Calculated properties

Compound; Space group; System; Theory; Remark; Result
HfTiCr4; Pmma; 2 + 2 superlattice; r²SCAN; -; "ρ_calc 8.623 g/cm³; mean NN distance 2.569 Å; cell parameter a 4.913 Å; lattice constant b 4.905 Å; lattice parameter c 6.942 Å; mean Ti–neighbor distance (16 nearest neighbors) 2.898 Å"
Mg₄ZnSiAl₄; Pmma, No. 51; 2 + 2 superlattice; WC; doubtful: it includes the strain energy of another functional's geometry; heat of formation 0.03 eV per atom
HfFe4Zn; F-43m; -; r²SCAN; -; net magnetization 1.20 μ_B/atom
V₂CoNiSi₂; P3̄m1, No. 164; 2 + 2 superlattice; r²SCAN; -; atomic volume 11.7 Å³ per atom
LiPdCu₆; P4/mmm, No. 123; 1 + 1 superlattice; GGA-PBEsol; -; "DOS near EF (about ±0.4 eV) 0.281 states/eV per atom; Voigt–Reuss–Hill shear modulus 54.54 GPa; Hill-averaged Young's modulus 144.7 GPa; polycrystalline Poisson's ratio ν (Hill average) 0.327; isotropic aggregate VP 4.937 km/s; transverse elastic wave velocity in the polycrystal 2.504 km/s"
FrCsPtH₂; P4/mmm, No. 123; 2 + 2 superlattice; r²SCAN; -; atomic volume 27.1 Å³ per atom
CuNi; P-3m1; 2 + 2 superlattice; PBEsol+SOC; -; "DOS near EF (about ±0.4 eV) 1.134 states/eV per atom; maximum spin magnetic moment on a single atom 0.375 μ_B; maximum absolute m_orb over all atomic sites 0.032 μ_B"
NiIrGe2; Pmc21; 1 + 1 superlattice; optB86b-vdW; -; heat of formation -0.32 eV per atom
CdI2-type nickel dioxide; -; -; r2SCAN+rVV10; -; atomic volume 9.6 Å³ per atom
ScHfN₂; P4/mmm, No. 123; -; AM05; doubtful: it includes the strain energy of another functional's geometry; heat of formation -1.99 eV per atom
Hg4SrBi2; R-3m; -; HSE; doubtful: it includes the strain energy of another functional's geometry; heat of formation -0.26 eV per atom
HfNb₂N; P4/nmm, No. 129; -; HSE; -; DOS near EF (about ±0.4 eV) 0.606 states/eV per atom
BaLi₂O₂; I4₁/amd, No. 141; -; r²SCAN; -; heat of formation -2.15 eV per atom
Li₂Cd₂Ag; P4/m, No. 83; 1 + 1 superlattice; HSE; doubtful: it includes the strain energy of another functional's geometry; heat of formation -0.21 eV per atom
ZrSeHI; -; sheet, two layers, turned 180°, Se over H; rev-vdW-DF2; doubtful; electron affinity χ 2.90 eV
Ag₂SnAsSe₄; P1, No. 1; -; GGA-PBEsol; -; DOS near EF (about ±0.4 eV) 0.371 states/eV per atom